First-principles data

crystal; system; method; remark; ¹¹⁵In HFC tensor principal value closest to zero [MHz]; principal ¹¹⁵In hyperfine coupling constant of intermediate magnitude [MHz]; largest-magnitude principal value of the ¹¹⁵In hyperfine tensor [MHz]
cubic In2O3; Cr(In) center, charge +2, spin 1/2, on the In site with 6 O at a mean 2.19 Å, about C2 symmetry, nucleus: In with 6 O at 2.12 to 2.32 Å, 3.35 Å from the atom with the most spin, mean of 2 alike; HSE06; the isotropic part lacks core polarization; 54.0; 54.1; 62.9
cassiterite (SnO2); In(Sn)-In(Sn) associate, charge +1, spin 3/2, about C1 symmetry, nucleus: In with 6 O at 2.07 to 2.30 Å, part of the defect, 2.29 Å from the atom with the most spin; HSE06; "a lower, rearranged state exists; a state with opposed spins is lower; the ground state is unsure; the isotropic part lacks core polarization"; -32.9; -33.1; -35.2